transition-state theory on ωB97M-V//r²SCAN+rVV10 run on a-Si3N4 with 4.3 NH2/nm² and 4.3 NH/nm², reaction Ru(tmm)(CO)3 → Ru(tmm)(CO)2* + CO (Ru(tmm)(CO)3 = tricarbonyl(trimethylenemethane)ruthenium) at a full inhibitor layer of HCOOH (bound by HCOOH + NH2* → CHO2* + NH3; 4.3 per nm²), less one molecule per cell,, 1.16 nm² cell, gas at 10 Pa (remark: not checked against measurements; an unconfirmed saddle; its edge-sharing tetrahedra may be unusually reactive; one patch of a glass that a learned potential made; the slab has a lower form; with estimated vibrations) finished: log10[k(250 °C)/s⁻¹] for the adsorbed precursor state reacting = -1.4
transition-state theory on optB88-vdW//r²SCAN+rVV10 run on amorphous Ta2O5 with 4.7 OH/nm², reaction O-H* + Mo(NtBu)2(NMe2)2 → O-Mo(NtBu)(NHtBu)(NMe2)2* (Mo(NtBu)2(NMe2)2 = bis(tert-butylimido)bis(dimethylamido)molybdenum), 1.27 nm² cell, gas at 10 Pa (remark: r2SCAN+rVV10 missed its lab check on sticking probabilities; a lower, reacted state exists; crowded by its periodic images; one patch of a glass that a learned potential made; the slab has a lower form; with estimated vibrations) finished: log10[k(250 °C)/s⁻¹] for the adsorbed precursor state reacting = 6.7
transition-state theory on rev-vdW-DF2//r²SCAN+rVV10 run on clean W(110), reaction [C6H13S]* + Hf(NMe2)4 → NMe2* + [C6H13S]Hf(NMe2)3 (Hf(NMe2)4 = tetrakis(dimethylamido)hafnium) at a full inhibitor layer of hexanethiol (bound by HexSH → C6H13S* + ½ H2; 6.1 per nm²), less one molecule per cell,, 1.48 nm² cell, gas at 10 Pa (remark: not checked against measurements; from a constrained structure, not a true saddle; the reference layer relaxed to a lower form; with estimated vibrations) finished: log10[k(250 °C)/s⁻¹] for the adsorbed precursor state reacting = -57.7
transition-state theory on HSE06-D3(BJ)//r²SCAN+rVV10 run on amorphous SiO2 with 4.1 OH/nm², reaction [C5H7O2]* + MoO2Cl2 → Cl* + [C5H7O2]MoO2Cl* at a full inhibitor layer of acetylacetone (enol) (bound by Hacac → C5H7O2* + H*; 0.7 per nm²), 1.45 nm² cell, gas at 10 Pa (remark: not checked against measurements; one patch of a glass that a learned potential made; the slab has a lower form; with estimated vibrations) finished: log10[k(400 °C)/s⁻¹] for the adsorbed precursor state reacting = 0.5
transition-state theory on optB88-vdW//r²SCAN+rVV10 run on amorphous TiO2 with 4.1 OH per nm², carrying the product of Ru(dmbd)(CO)3 → Ru(dmbd)(CO)2* + CO, reaction Ru(dmbd)(CO)2* + H2 → Ru(dmbd)(CO)(H2)* + CO, 1.46 nm² cell, gas at 10 Pa (remark: not checked against measurements; one patch of a glass that a learned potential made; the ligand could probably leave far faster unaided; with estimated vibrations) finished: log10[k(250 °C)/s⁻¹] for the adsorbed precursor state reacting = -2.4
transition-state theory on optB88-vdW//r²SCAN+rVV10 run on clean Ru(0001), reaction Hf(NMe2)4 → Hf(NMe2)3* + NMe2* (Hf(NMe2)4 = tetrakis(dimethylamido)hafnium) at a full inhibitor layer of hexafluoroacetylacetone (enol) (bound by Hhfac → C5HO2F6* + ½ H2; 2.5 per nm²), 1.57 nm² cell, gas at 10 Pa (remark: not checked against measurements; an unconfirmed saddle; the inhibitors move aside, over an unknown barrier; with estimated vibrations) finished: log10[k(250 °C)/s⁻¹] for the adsorbed precursor state reacting = -10.0
transition-state theory on rev-vdW-DF2//r²SCAN+rVV10 run on bare Mo(110), reaction MoO2Cl2 → MoO2Cl* + Cl* at a full inhibitor layer of butanal (bound by butanal → C4H7O* + ½ H2; 5.9 per nm²), less one molecule per cell,, 1.54 nm² cell, gas at 10 Pa (remark: not checked against measurements; from a constrained structure, not a true saddle; the adsorbed precursor is ionized, so this holds only at about one per cell; the top may be a constrained point on the way into the layer; with estimated vibrations) finished: log10[k(400 °C)/s⁻¹] for the adsorbed precursor state reacting = 10.2
transition-state theory on HSE06-D3(BJ)//r²SCAN+rVV10 run on dimerized Ge(100)-(2×1) surface saturated with one H atom per dimer atom, reaction Ge-H* + SiH2Cl2 → Ge-SiH2Cl* + HCl, 1.28 nm² cell, gas at 10 Pa (remark: r2SCAN+rVV10 missed its lab check on sticking probabilities; with estimated vibrations) finished: log10[k(250 °C)/s⁻¹] for the adsorbed precursor state reacting = -3.4
transition-state theory on rev-vdW-DF2//r²SCAN+rVV10 run on amorphous Al2O3 with 7.2 OH/nm², reaction [C5H7O2]* + AlMe2(OiPr) → Me* + [C5H7O2]AlMe(OiPr)* (AlMe2(OiPr) = isopropoxodimethylaluminium) at a full inhibitor layer of acetylacetone (enol) (bound by Hacac + OH* → C5H7O2* + H2O; 3.6 per nm²), less one molecule per cell,, 1.11 nm² cell, gas at 10 Pa (remark: not checked against measurements; a higher saddle may lie on the way; one patch of a glass that a learned potential made; the slab has a lower form; with estimated vibrations) finished: log10[k(250 °C)/s⁻¹] for the adsorbed precursor state reacting = 0.5
transition-state theory on rev-vdW-DF2//r²SCAN+rVV10 run on Cu2O(100) slab with 5.6 bridge-bonded OH per nm² (native Cu oxide model), reaction RuCp2 → C10H9Ru* + H* (by C-H scission; RuCp2 = bis(cyclopentadienyl)ruthenium), 1.43 nm² cell, gas at 10 Pa (remark: this method missed its lab check on sticking probabilities; a higher saddle may lie on the way) finished: log10[k(250 °C)/s⁻¹] for the adsorbed precursor state reacting = -0.8
transition-state theory on optB88-vdW//r²SCAN+rVV10 run on bare TiN(100) surface, reaction Ru(PhEt)(Et-chd) → Ru(PhEt)* + Et-chd* (Ru(PhEt)(Et-chd) = (1-ethyl-1,4-cyclohexadiene)(ethylbenzene)ruthenium) at a full inhibitor layer of butanethiol (bound by BuSH → C4H9S* + ½ H2; 5.6 per nm²), less one molecule per cell,, 1.78 nm² cell, gas at 10 Pa (remark: not checked against measurements; a structure isn't fully relaxed; from a constrained structure, not a true saddle; the reference layer relaxed to a lower form; with estimated vibrations) finished: log10[k(250 °C)/s⁻¹] for the adsorbed precursor state reacting = -31.7
transition-state theory on rev-vdW-DF2//r²SCAN+rVV10 run on clean Rh(111), reaction aniline → C6H6N* + H* (by C-H scission), 0.99 nm² cell, gas at 10 Pa (remark: this method missed its lab check on sticking probabilities; its electronic state is in doubt; r2SCAN+rVV10's magnetism here may be an artefact; with estimated vibrations) finished: log10[k(250 °C)/s⁻¹] for the adsorbed precursor state reacting = 3.5